Computed values

Formula & Case & Theory & Remark & Segregation energy from the film's middle (negative if favorable) [eV per Y] \\
\hline
freestanding (001)-oriented antipolar Pbca HfO2 thin film with a thickness of 6 cation layers & orientation given for a 10.0 × 5.2 × 5.0 Å bulk cell, uncapped, yttrium doping in the outermost cation plane, 2 Y in place of Hf with 1 oxygen vacancy per 52 Å² cell & LDA on r2SCAN+rVV10 geometries & the same calculation in r2SCAN+rVV10 missed its lab check; includes a rearrangement of a face with the dopants in the middle & -0.571 \\
m-Hf0.5Zr0.5O2 (001) slab in vacuum (P21/c, 6 cation layers) & layer-ordered Hf/Zr, (2×1) surface cell, no adsorbates, 2 Y on Hf sites with 1 O vacancy per 53 Å² cell, dopants in the first cation layer on the face with the lower pre-doping vacuum level & PBEsol on r2SCAN+rVV10 geometries & the same calculation in r2SCAN+rVV10 missed its lab check & -0.769 \\